Calculated properties

## (110) tetragonal Ba4SrCa4 surface [I4/mmm, No. 139], Ba2Ca termination above SrCa2
DFT-r2SCAN results
vertical relaxation of surface barium (negative towards the centre of the slab): 0.08 Å
vertical relaxation of surface calcium (negative towards the centre of the slab): -0.45 Å

## monoclinic hafnium trisulfide (HfS3) [P21/m, No. 11], neutral sulfur monovacancy (V_S), Wyckoff 2e, x = 0.03, y = 0.25, z = 0.83, sulfur-rich growth conditions
r2SCAN+rVV10 results
defect formation energy (no ionic relaxation): 1.29 eV
total moment difference (final − initial): 0.0 Bohr magnetons

## KAg5S3 [P-62c], N on S's site, site 6h at 0.45 0.22 0.25
r2SCAN with HSE06 band edges results
zero-phonon energy for hole capture at a centre of charge -1: 0.97 eV
lattice reorganization energy λ (h⁺ capture, initial q = -1): 0.39 eV
mean energy of the phonons coupled to hole capture by a centre of charge -1: 18 meV
lower bound on the Huang–Rhys factor S for hole capture in charge state -1: 22.0
ΔEb (classical, nonradiative hole capture, q = -1): 0.21 eV
luminescence band maximum for radiative capture of a hole by the defect with charge -1: 0.58 eV

## (010) orthorhombic BaLaAuTe3 surface [Cmcm, No. 63], Ba termination above 2 Te, from the bulk band edges
DFT-HSE06 results
ionization energy: 3.28 eV